DFT results

When the (10-10) surface plane of InSc2N3 [P-3m1] (thickness t = 11.1 Å) is calculated with PBEsol, the ionization potential is 3.7 eV.

When the (100) surface plane of BiCdS2Br [C2/m] (thickness t = 19.9 Å) is calculated with PBEsol, the ionization potential is 4.9 eV.